First-principles data

hybrid DFT (HSE06) gives a wurtzite BeTe(11-20) slab (P6_3mc) (BeTe termination above BeTe, from the bulk band edges) an electron affinity of 2.59 eV.
DFT (r2SCAN) gives a beta-Al2TiO5(011) slab (Cmcm) (O termination above TiO, from the bulk band edges) an electron affinity of 3.64 eV.
hybrid DFT (HSE06) gives an Y3VO7(001) slab (C222_1) (Y termination above 3 O, from the bulk band edges) an electron affinity of 1.90 eV.
hybrid DFT (HSE06) predicts that a double perovskite LiLa2IrO6(011) slab (a half-occupied layer of Li termination above O, from the bulk band edges) has an electron affinity of 3.13 eV.